First-principles data

When polar orthorhombic (Pca21) Hf0.5Zr0.5O2 with Sc on 12.5% of the cation sites and compensating vacancies on 3.12% of the O sites ((111) film at 0% biaxial strain, one quasi-random Hf14Zr14Sc4O62 cell, single domain, axis 1 the long one and 3 along the polarization as counted from fluorite) is calculated with r²SCAN+rVV10, the C33 (clamped-ion) is 443 GPa. When Be-doped wurtzite Al₀.₇₅Sc₀.₂₅N with 12.5% cation substitution and compensating N vacancies on 4.17% of N sites (zero stress, single Al₃₀Sc₁₂Be₆N₄₆ SQS, monodomain state) is calculated with r²SCAN+rVV10, the C33 (clamped-ion) is 358 GPa. When wz-GaN:Ca,Si with 16.7% Ca and 16.7% Si as percentages of all cation sites (zero stress, single Ga₃₂Ca₈Si₈N₄₈ SQS, monodomain state) is calculated with r²SCAN+rVV10, the C33 (clamped-ion) is 412 GPa. We ran r²SCAN+rVV10 on Hf₀.₅Zr₀.₅O₂:Lu (Pca2₁, 12.5% cation-site substitution, 3.12% of O sites vacant for charge balance) (no applied stress, random alloy modelled by one Hf₁₄Zr₁₄Lu₄O₆₂ SQS, single-domain, axis convention: 1 the longest axis, 3 parallel to P on the fluorite-referenced branch) and found that its C33 (clamped-ion) is 429 GPa. When Hf₀.₅Zr₀.₅O₂:Ba (Pca2₁, 3.12% cation-site substitution, 1.56% of O sites vacant for charge balance) (one Zr₁₆Hf₁₅BaO₆₃ quasi-random supercell as a single-domain (001) film, equibiaxial strain of -2%, Voigt axes set with 1 on the long axis and 3 on the polarization vector counted from the fluorite structure) is calculated with r²SCAN+rVV10, the C33 (clamped-ion) is 437 GPa. When ZrO₂:Zn (Pca2₁, 3.12% cation-site substitution, 1.56% of O sites vacant for charge balance) (one Zr₃₁ZnO₆₃ quasi-random supercell as a single-domain (001) film, equibiaxial strain of -2%, Voigt axes set with 1 on the long axis and 3 on the polarization vector counted from the fluorite structure) is calculated with r²SCAN+rVV10, the C33 (clamped-ion) is 429 GPa. When ZrO₂:Tm (Pca2₁, 18.8% cation-site substitution, 4.69% of O sites vacant for charge balance) (no applied stress, random alloy modelled by one Zr₂₆Tm₆O₆₁ SQS, single-domain, axis convention: 1 the longest axis, 3 parallel to P on the fluorite-referenced branch) is calculated with r²SCAN+rVV10 (remark: the polar phase is strongly distorted), the C33 (clamped-ion) is 423 GPa. When HfO₂:Er (Pca2₁, 18.8% cation-site substitution, 4.69% of O sites vacant for charge balance) (no applied stress, random alloy modelled by one Hf₂₆Er₆O₆₁ SQS, single-domain, axis convention: 1 the longest axis, 3 parallel to P on the fluorite-referenced branch) is calculated with r²SCAN+rVV10 (remark: the polar phase is strongly distorted), the C33 (clamped-ion) is 444 GPa. When polar orthorhombic (Pca2_1) ZrO₂, Gd on 6.25% of cation sites, Si on 3.12% of cation sites, compensating O vacancies on 1.56% of O sites (no applied stress, random alloy modelled by one Zr₂₉Gd₂SiO₆₃ SQS, single-domain, axis convention: 1 the longest axis, 3 parallel to P on the fluorite-referenced branch) is calculated with r²SCAN+rVV10, the C33 (clamped-ion) is 425 GPa. When Pca2₁ Hf₀.₅Zr₀.₅O₂ with 6.25% Si on the cation sites (one Hf₁₅Zr₁₅Si₂O₆₄ quasi-random supercell as a single-domain (001) film, equibiaxial strain of -3%, Voigt axes set with 1 on the long axis and 3 on the polarization vector counted from the fluorite structure) is calculated with r²SCAN+rVV10, the C33 (clamped-ion) is 443 GPa. We ran r²SCAN+rVV10 on wurtzite ZnS with 16.7% Ca on the cation sublattice (zero stress, single Zn₄₀Ca₈S₄₈ SQS, monodomain state) and found that its C33 (clamped-ion) is 157 GPa. We ran r²SCAN+rVV10 on ZrO₂:Tm (Pca2₁, 12.5% cation-site substitution, 3.12% of O sites vacant for charge balance) (no applied stress, random alloy modelled by one Zr₂₈Tm₄O₆₂ SQS, single-domain, axis convention: 1 the longest axis, 3 parallel to P on the fluorite-referenced branch) and found that its C33 (clamped-ion) is 422 GPa. When Hf₀.₅Zr₀.₅O₂:Mg (Pca2₁, 3.12% cation-site substitution, 1.56% of O sites vacant for charge balance) (one Zr₁₆Hf₁₅MgO₆₃ quasi-random supercell as a single-domain (001) film, equibiaxial strain of -3%, Voigt axes set with 1 on the long axis and 3 on the polarization vector counted from the fluorite structure) is calculated with r²SCAN+rVV10, the C33 (clamped-ion) is 459 GPa. We ran r²SCAN+rVV10 on ZrO₂:(Ba,W) in the polar Pca2₁ phase, on 6.25% and 6.25% of cation sites respectively (no applied stress, random alloy modelled by one Zr₂₈Ba₂W₂O₆₄ SQS, single-domain, axis convention: 1 the longest axis, 3 parallel to P on the fluorite-referenced branch) and found that its C33 (clamped-ion) is 416 GPa. When wurtzite GaN with 16.7% B on the cation sublattice ((0001) film, equibiaxial strain -1%, one SQS realization (Ga₄₀B₈N₄₈), single polarization domain) is calculated with r²SCAN+rVV10, the C33 (clamped-ion) is 519 GPa. We ran r²SCAN+rVV10 on ZrO₂:Yb (Pca2₁, 12.5% cation-site substitution, 3.12% of O sites vacant for charge balance) (no applied stress, random alloy modelled by one Zr₂₈Yb₄O₆₂ SQS, single-domain, axis convention: 1 the longest axis, 3 parallel to P on the fluorite-referenced branch) and found that its C33 (clamped-ion) is 421 GPa. When wurtzite Al₀.₆₇Sc₀.₃₃N alloyed with Be at 8.33% of the metal sites and O at 8.33% of the non-metal sites (zero stress, single Al₂₈Sc₁₆Be₄N₄₄O₄ SQS, monodomain state) is calculated with r²SCAN+rVV10, the C33 (clamped-ion) is 357 GPa. We ran r²SCAN+rVV10 on wz-AlN:Be,Zr with 12.5% Be and 12.5% Zr as percentages of all cation sites (zero stress, single Al₃₆Be₆Zr₆N₄₈ SQS, monodomain state) (remark: linear only in small strains) and found that its C33 (clamped-ion) is 430 GPa. We ran r²SCAN+rVV10 on wz-GaN:Ca,Si with 16.7% Ca and 16.7% Si as percentages of all cation sites ((0001) film, equibiaxial strain -2%, one SQS realization (Ga₃₂Ca₈Si₈N₄₈), single polarization domain) and found that its C33 (clamped-ion) is 440 GPa. We ran r²SCAN+rVV10 on polar orthorhombic (Pca2_1) Hf₀.₅Zr₀.₅O₂, Gd on 12.5% of cation sites, Ce on 6.25% of cation sites, compensating O vacancies on 3.12% of O sites (no applied stress, random alloy modelled by one Hf₁₃Zr₁₃Gd₄Ce₂O₆₂ SQS, single-domain, axis convention: 1 the longest axis, 3 parallel to P on the fluorite-referenced branch) (remark: the polar phase is strongly distorted; a more distorted form of the stress-free polar phase is lower) and found that its C33 (clamped-ion) is 430 GPa. We ran r²SCAN+rVV10 on ZrO₂:Be (Pca2₁, 3.12% cation-site substitution, 1.56% of O sites vacant for charge balance) (one Zr₃₁BeO₆₃ quasi-random supercell as a single-domain (111) film, equibiaxial strain of 0%, Voigt axes set with 1 on the long axis and 3 on the polarization vector counted from the fluorite structure) and found that its C33 (clamped-ion) is 422 GPa. We ran r²SCAN+rVV10 on wurtzite AlN doped with Sc (50% of all cation sites), with the dopants restricted to alternating c-planes (σ = 0, Al₂₄Sc₂₄N₄₈ supercell, monodomain) and found that its C33 (clamped-ion) is 321 GPa. When wurtzite GaN with Ca on 33.3% of the cation sites and Nb on 16.7% of the cation sites (stress-free, one quasi-random Ga24Ca16Nb8N48 cell, single domain) is calculated with r²SCAN+rVV10, the C33 (clamped-ion) is 307 GPa. We ran r²SCAN+rVV10 on Pca2₁ Hf₀.₅Zr₀.₅O₂ with 25% Ce on the cation sites (no applied stress, random alloy modelled by one Hf₁₂Zr₁₂Ce₈O₆₄ SQS, single-domain, axis convention: 1 the longest axis, 3 parallel to P on the fluorite-referenced branch) and found that its C33 (clamped-ion) is 415 GPa. We ran r²SCAN+rVV10 on wurtzite Zn₀.₆₇Mg₀.₃₃O doped with Sn (2.08% of cation sites), charge-compensated by cation vacancies (2.08% of cation sites) (zero stress, single Zn₃₀Mg₁₆SnO₄₈ SQS, monodomain state) (remark: linear only in small strains) and found that its C33 (clamped-ion) is 282 GPa. When polar orthorhombic (Pca21) Hf0.5Zr0.5O2 with Sm on 12.5% of the cation sites and compensating vacancies on 3.12% of the O sites (stress-free, one quasi-random Hf14Zr14Sm4O62 cell, single domain, axis 1 the long one and 3 along the polarization as counted from fluorite) is calculated with r²SCAN+rVV10 (remark: the polar phase is strongly distorted), the C33 (clamped-ion) is 442 GPa. When polar orthorhombic (Pca21) HfO2 with Ce on 37.5% of the cation sites (stress-free, one quasi-random Hf20Ce12O64 cell, single domain, axis 1 the long one and 3 along the polarization as counted from fluorite) is calculated with r²SCAN+rVV10 (remark: the polar phase is strongly distorted), the C33 (clamped-ion) is 416 GPa. When the polar o-phase of ZrO₂ (space group Pca2_1) doped with Mo at 12.5% of cation sites and charge-balanced by vacancies on 6.25% of cation sites (no applied stress, random alloy modelled by one Zr₂₆Mo₄O₆₄ SQS, single-domain, axis convention: 1 the longest axis, 3 parallel to P on the fluorite-referenced branch) is calculated with r²SCAN+rVV10, the C33 (clamped-ion) is 418 GPa. We ran r²SCAN+rVV10 on FE-phase ZrO₂ (Pca21) with [Sr] = 6.25% of cation sites, compensating [V_O] = 3.12% of O sites and the dopants filling consecutive cation c-planes one by one (stress-free Zr₃₀Sr₂O₆₂ cell, monodomain, 1 = long axis, 3 = polarization direction with fluorite as the nonpolar reference) and found that its C33 (clamped-ion) is 402 GPa. When Hf₀.₅Zr₀.₅O₂:Y (Pca2₁, 12.5% cation-site substitution, 3.12% of O sites vacant for charge balance) (no applied stress, random alloy modelled by one Hf₁₄Zr₁₄Y₄O₆₂ SQS, single-domain, axis convention: 1 the longest axis, 3 parallel to P on the fluorite-referenced branch) is calculated with r²SCAN+rVV10, the C33 (clamped-ion) is 424 GPa. When N-doped Pca2₁ ZrO₂ with N substituting on 3.12% of the anion sublattice and compensating O vacancies on 1.56% of O sites ((001) thin film biaxially strained by -2%, Zr₃₂O₆₁N₂ simulation cell, single-domain state, x_1 along the long axis, x_3 along P measured from fluorite) is calculated with r²SCAN+rVV10, the C33 (clamped-ion) is 443 GPa.